crystal  case  theory  remark  result
a-SiO2 (4.1 OH/nm²)  Hf atom (in Cl3Hf; bonded to 3 Cl, and to 2 O of the surface) of the adsorbed product of the step O-H* + HfCl4 → O-HfCl3* + HCl, adsorbed at an areal density of 0.69/nm²  PBEsol ΔSCF on r²SCAN+rVV10 geometries  not checked against measurements; one small patch, and a learned potential made the glass; the surface is metastable, as it has a lower form; the product may have lower forms; less sure for a transition metal in a compound  XPS chemical shift of Hf 4f7/2 vs. Hf bonded to 4 Cl in HfCl4(g) -1.10 eV
a-HfO2 (6.7 OH/nm²)  Hf atom (in Cl2HHfO; bonded to O and 2 Cl, and to 2 O of the surface) of the adsorbed product of the step O-HfCl3* + H2O → O-HfCl2(OH)* + HCl (earlier: HfCl4 binds at O-H and loses Cl as HCl), adsorbed at an areal density of 0.84/nm²  HSE06 ΔSCF on r²SCAN+rVV10 geometries  its lab check passed, but had no case like this; one small patch, and a learned potential made the glass; the product may have lower forms; less sure for a transition metal in a compound  ΔEB(Hf 4f7/2) relative to the substrate line 0.77 eV
hydroxylated alpha-phase Al2O3 (0001) with 15.3 × 10¹⁴ bridging OH groups per cm²  Hf atom (bonded to 4 O, and to O of the surface) of intact adsorbed Hf(OiPr)4, adsorbed at an areal density of 0.73/nm²  HSE06 ΔSCF on r²SCAN+rVV10 geometries  not checked against measurements; less sure for a transition metal in a compound  core-level Hf 4f7/2 binding-energy shift (relative to Hf bonded to 4 O in gaseous Hf(OiPr)4) -0.48 eV
bare (-111) surface of monoclinic ZrO2  Hf atom (in C6H18HfN3; bonded to 3 N, and to 3 O of the surface) of the adsorbed product of the step Hf(NMe2)4 → Hf(NMe2)3* + NMe2*, adsorbed at an areal density of 0.75/nm²  HSE06 ΔSCF on r²SCAN+rVV10 geometries  not checked against measurements; the product may have lower forms; less sure for a transition metal in a compound  shift of the Hf 4f7/2 core-electron binding energy (CEBE) from that of Hf bonded to 4 N in an isolated Hf(NMe2)4 molecule 0.71 eV